Task: estimate the PBEsol (partly with r2SCAN force constants) + T-matrix and Boltzmann transport result for Mg_Si in 4H-SiC (4H, Si(k) site, q = -2, defect concentration 1×10²⁰ cm⁻³, free-carrier scattering neglected, directionally averaged) (remark: the same calculation in r2SCAN missed its lab check on dopants that give free carriers; the defect's scattering is probably a little low).
Answer: phonon thermal conductivity kph at 300 K for a Casimir length of 20 nm 26.4 W/(m K), phonon thermal conductivity kph at 300 K for a Casimir length of 100 nm 62.8 W/(m K) and phonon thermal conductivity kph at 300 K for a Casimir length of 1000 nm 142 W/(m K)